When triclinic PdTi5S10 (space group P-1) is calculated with r2SCAN, the shear modulus μ is 32.7 GPa, the Young's modulus of elasticity is 82.2 GPa, the Poisson's ratio σ is 0.26, the theoretical density is 3.68 g/cc, the bulk modulus (K) is 52.5 GPa and the A^U is 2.2.